First-principles data

CrMoO6 in No. 123 by LAK (remark: doubtful) -> maximum atom-resolved spin moment 1.558 μB
Ni2AuIn3 in No. 66, under 7.5 GPa pressure by PBEsol -> a-axis length 5.191 Å, cell length b 9.267 Å, c lattice constant 8.745 Å, mass per unit volume 10.40 g/cm³, mean nearest-neighbour distance 2.604 Å, smallest first-neighbour distance of gold 2.595 Å
GaBAsSb in No. 156 by PET-MAD-S 1.6 (machine-learned potential) (remark: doubtful: it relaxed to a cell whose proportions differ from the given one's by over 8%) -> average volume per atom 21 A^3/atom
CoRuCu in No. 156 by PBEsol -> mass per unit volume 10.38 g/cm³, mean nearest-neighbour distance 2.489 Å, a-axis length 2.579 Å, c lattice constant 6.210 Å, Ru-site bond length averaged over the 12 nearest neighbours 2.572 Å
GeSSe, freestanding sheet by LDA -> mean nearest-neighbour distance 2.446 Å, thickness between the outermost atoms 2.895 Å, a-axis length 3.448 Å, Ge-site bond length averaged over the 6 nearest neighbours 2.462 Å
Mg4P2Se in No. 123 by PBEsol -> formation energy per atom -0.5 eV/atom
PdAu in Fd-3m by MACE-MPA-0 (machine-learned potential) -> formation energy per atom -0.1 eV/atom
TiAl3O6 in No. 146 by SevenNet-l3i5 (machine-learned potential) -> min. optical phonon freq. at Γ (imag. as negative) 233.3 cm⁻¹
HfO2, freestanding sheet by HSE06 -> computed band-gap energy 6.5 eV
AlTaO4 in No. 36, under 5 GPa pressure by r2SCAN -> computed band-gap energy 3.5 eV
InBP2 in No. 160, under 4.5 GPa pressure by PBEsol -> density of states at the Fermi energy 0.191 states/eV per atom, mean carrier speed at the Fermi energy 4.830 10⁵ m/s
LaFe2SbO6 in No. 155 by PBE (remark: not the ground state; doubtful) -> total magnetic moment per atom 0.7 μ_B/atom
MoSeTe, freestanding sheet by PBE -> a-axis length 3.431 Å, mean nearest-neighbour distance 2.611 Å, thickness between the outermost atoms 3.478 Å, smallest first-neighbour distance of tellurium 2.718 Å, d_max from Te to its first coordination shell 2.718 Å
ZrTi3Si4 in No. 6, biaxial ε∥ = +1.5%, (001) plane by PET-OMat-S (machine-learned potential) -> strain energy 5.731 meV per atom, average in-plane stress (tensile positive) 3.813 GPa
Hg2SSe in No. 115, ε = +1% along [001], all other strain components zero by PBEsol -> strain energy 0.512 meV per atom, axial stress under uniaxial loading (tensile positive) 0.652 GPa
TiSnSi2O8 in No. 6 by PBE -> formation energy per atom -2.3 eV/atom